Calculated properties

## Ba$_4$IrO$_7$ [C2, no. 5]
DFT (r2SCAN) results
formation enthalpy: -2.35 eV per atom

## RbCuTe [P4/nmm, no. 129]
r2SCAN+rVV10 results
formation enthalpy: -0.59 eV per atom

## Ti$_2$Ta$_2$C$_2$Bi [P6$_3$/mmc, no. 194]
DFT (r2SCAN) results
volume: 14.8 Å^3/atom

## Ta$_2$N (tantalum heminitride) [P$\bar{3}$m1, no. 164], (01$\bar{1}$3)-oriented surface
DFT (r2SCAN) results
specific surface energy: 2.73 J/m2

## Ni$_7$Ga$_2$O$_{10}$ [P$\bar{1}$, no. 2]
r2SCAN+U results
magnetic moment: 0.00 Bohr magnetons per atom

## Ti$_3$N$_2$ [Fddd, no. 70]
DFT (r2SCAN) results
incompressibility: 215 GPa

## NaCa$_3$SiS$_3$ [I$\bar{4}$3m, no. 217]
DFT (r2SCAN) results
theoretical band-gap energy: 1.99 eV

## BeSi$_4$O$_9$ [Ccc2, no. 37]
hybrid DFT (HSE06) results
theoretical band-gap energy: 7.60 eV

## Hf$_3$Ni$_2$Si$_3$ [Cmcm, no. 63]
DFT (r2SCAN) results
mass density: 10.18 g/cc
signed distance to the hull of all other phases (positive above): 0 meV/atom
cohesive energy: 6.23 eV per atom
DOS at E$_F$: 0.40 per eV per atom
experiment: density = 9.97 g/cm³ (orthorhombic, X-ray density, X-ray diffraction)

## AgCdBeAlS$_4$ [I$\bar{4}$, no. 82], Pd$_{\mathrm{Ag}}$ defect
the study of a defect (r2SCAN+rVV10, along one configuration coordinate) results
defect Huang-Rhys factor S: 21.5
RT width of the acceptor PL band: 0.42 eV

## BaSrSiO$_4$ [P2$_1$2$_1$2$_1$, no. 19]
DFT (r2SCAN) results
incompressibility: 87 GPa

## NaLiMgSiTe4 [I-4]
r2SCAN+rVV10 results
formation enthalpy: -0.73 eV per atom

## Sr$_2$GeAs$_2$TeO$_{12}$ [C2/m, no. 12]
hybrid DFT (HSE06) results
formation enthalpy: -1.81 eV per atom

## Ru$_2$HfSi [Fm$\bar{3}$m, no. 225]
hybrid DFT (HSE06) results
theoretical minimum direct energy gap: 0.91 eV
bandgap calculated with spin–orbit coupling (SOC): 0.80 eV

## MgBeTe$_2$ [I$\bar{4}$2d, no. 122]
r2SCAN+rVV10 results
mass density: 4.37 g/cc
signed distance to the hull of all other phases (positive above): 38 meV/atom
cohesive energy: 3.38 eV per atom

## SrCa$_2$GeS$_4$ [Pm, no. 6]
DFT (r2SCAN) results
mass density: 3.15 g/cc
signed distance to the hull of all other phases (positive above): 44 meV/atom
cohesive energy: 4.61 eV per atom

## CsTaW$_3$Te$_2$S$_6$ [P6$_3$/mmc, no. 194]
r2SCAN+rVV10 results
magnetic moment: 0.00 Bohr magnetons per atom

## TlInF$_4$ [P2$_1$/m, no. 11]
r2SCAN+rVV10 results
mass density: 6.67 g/cc
signed distance to the hull of all other phases (positive above): 8 meV/atom
cohesive energy: 3.99 eV per atom

## V3Ni10Ga [C2/m]
DFT (r2SCAN) results
volume: 11.0 Å^3/atom

## Al4Zr12N9 [P-62m]
DFT (r2SCAN) results
incompressibility: 185 GPa

## V$_2$AlB$_8$ (001) [C2/m, no. 12]
DFT (r2SCAN) results
specific surface energy: 1.48 J/m2

## Zn4Be6Ge3Si7N20 [Pc]
HSE06 with spin-orbit coupling where it matters results
CBM effective mass: 0.40 m₀

## Y2MgGeO6 [P21/c]
DFT (r2SCAN) results
formation enthalpy: -3.14 eV per atom

## Sr$_3$LaTi$_4$O$_{12}$ (110) [Im$\bar{3}$, no. 204]
DFT (r2SCAN) results
r2SCAN-calculated energy of nondissociative adsorption of H$_2$: -0.13 eV

## Pb3O4 [P21/c]
DFT (r2SCAN) results
shear modulus: 16 GPa
elastic modulus (E): 39 GPa

## Cs$_2$HfO$_3$ [Cmcm, no. 63]
hybrid DFT (HSE06) results
formation enthalpy: -2.50 eV per atom

## Zr$_3$Os$_2$Hg$_2$ (11$\bar{2}$0) [R3, no. 146]
the study of adsorption in HSE06 (starting from r2SCAN's structures) results
ΔE_H* (HSE06): -1.37 eV

## HgSb$_2$ [P$\bar{3}$m1, no. 164]
r2SCAN+rVV10 results
mass density: 8.61 g/cc
signed distance to the hull of all other phases (positive above): 41 meV/atom
cohesive energy: 2.07 eV per atom
DOS at E$_F$: 0.32 per eV per atom

## AcI$_3$ (actinium(III) iodide) [P2$_1$/m, no. 11], (001)-oriented surface
r2SCAN+rVV10 results
specific surface energy: 0.08 J/m2

## Co$_4$Ga$_3$Ge (11$\bar{2}$0) [R$\bar{3}$m, no. 166], slab: large
RPBE results
E$_{ad}$ of H using RPBE: -0.13 eV
E$_{ad}$ of Cl using RPBE: -0.40 eV
DFT-RPBE ΔΔE_ads(H − Cl): 0.27 eV

## SrAs [P-62m]
DFT (r2SCAN) results
magnetic moment: 0.00 Bohr magnetons per atom

## FeGe$_{16}$Si$_6$O$_{44}$(PO$_4$) [P1, no. 1]
DFT (r2SCAN) results
formation enthalpy: -2.08 eV per atom